Compound	Symmetry	Case	Theory	Remark	Formation enthalpy [eV]
Co8Pd	I4/mmm, No. 139	Pd_Co^× defect (next to 11 Co and 1 Pd), palladium-rich, 27 atoms/cell	r2SCAN	-	0.4
Hf4GaSnN2	P-6m2, No. 187	Hf_Ga^× defect, supercell size: 32 atoms, reference: pure elements	PBEsol	doubtful	1.6
Ba4Bi2O	P21/m	neutral Bi vacancy (11-fold site), 28-atom cell, from the pure elements	PBEsol+D3	doubtful: it includes the strain energy of another functional's geometry	4.3
La2RhBi4	P-4m2, No. 115	V_Bi^× defect (site 3 of 3), supercell size: 28 atoms, reference: pure elements	HSE06	doubtful: it includes the strain energy of another functional's geometry	2.1
MgH6Cu3O6Cl2	P-3m1	neutral O vacancy, 36-atom cell, from the pure elements	MACE-MPA-0 (machine-learned potential)	-	3.3
Y3Zn2Al3	Cmcm	neutral Al-on-Y antisite (next to 5 Al, 6 Y and 4 Zn), 48-atom cell, from the pure elements	LDA	doubtful: it includes the strain energy of another functional's geometry	1.4
ordered HfPtS1.5Se2.5	P3m1, No. 156	V_Pt^× defect (next to 6 Se), supercell size: 48 atoms, reference: pure elements	HSE06+D3(BJ)	doubtful: it includes the strain energy of another functional's geometry	3.8
Nb3Mo	P4/mmm, No. 123	V_Nb^× defect (next to 4 Mo and 4 Nb), molybdenum-rich, 32 atoms/cell	r2SCAN+rVV10	-	3.6
HfFe4Ge2	P42/mnm, No. 136	V_Fe^× defect, supercell size: 28 atoms, reference: pure elements	PET-OMat-S (machine-learned potential)	-	1.0
In3Ga4AsSb6	P1	neutral As-on-Ga antisite (site 1 of 4), 28-atom cell, from the pure elements	r2SCAN	-	1.5
Y3Ir2In4	P-6, No. 174	H_i^× defect, supercell size: 27 atoms, reference: pure elements	PBEsol	-	-0.5
alpha-YDS	P-1, No. 2	V_O^× defect (site 2 of 14), supercell size: 44 atoms, reference: pure elements	r2SCAN	-	5.9
Sr3Ag2Zn2P4	P-3m1, No. 164	V_P^× defect (4-fold site), supercell size: 33 atoms, reference: pure elements	PBEsol	-	2.8
Ti3MoAl2	P-3m1, No. 164	V_Al^× defect, supercell size: 54 atoms, reference: pure elements	rev-vdW-DF2	doubtful: it includes the strain energy of another functional's geometry	2.6
V6IrAl	Pm-3, No. 200	v_Ir^× defect, supercell size: 32 atoms, reference: pure elements	LDA	doubtful: it includes the strain energy of another functional's geometry	5.6
Ti2Ir2In	P4/mbm, No. 127	V_Ti^× defect, supercell size: 30 atoms, reference: pure elements	PET-OMat-S (machine-learned potential)	-	3.3
MnAuCuAl	F-43m, No. 216	Au_Mn^× defect, supercell size: 32 atoms, reference: pure elements	PBEsol	-	0.1
Y2TiNbSi2	P-4m2, No. 115	Ti_Nb^× defect, supercell size: 24 atoms, reference: pure elements	PET-OMat-S (machine-learned potential)	-	0.0
Nb11Mo	C2/m	neutral Nb vacancy (site 5 of 5), 36-atom cell, Mo-rich	SevenNet-l3i5 (machine-learned potential)	-	2.7
SnSTe	I41md, No. 109	Te_Sn^× defect, supercell size: 24 atoms, reference: pure elements	SCAN+rVV10	doubtful: it includes the strain energy of another functional's geometry	0.5
Mn3FeNi12	Cmmm, No. 65	V_Ni^× defect (site 3 of 5), supercell size: 32 atoms, reference: pure elements	r2SCAN+rVV10	-	2.2
Ba3Hf2MoO9	P-3m1, No. 164	V_O^× defect (next to 1 Hf and 1 Mo), supercell size: 30 atoms, reference: pure elements	r2SCAN+D3(BJ)-ATM	-	5.9
Co3CuAl4	P4/mmm, No. 123	Cu_Al^× defect (8-fold site), supercell size: 32 atoms, reference: pure elements	LDA	doubtful: it includes the strain energy of another functional's geometry	1.8
Sc3RuPd2	P4/mmm	neutral Ru vacancy, 24-atom cell, from the pure elements	PBEsol	-	1.8